Computed values

- Ba3Ni2O6 (space group I4/mmm): HSE06 net magnetic moment μ 0.18 Bohr magnetons per atom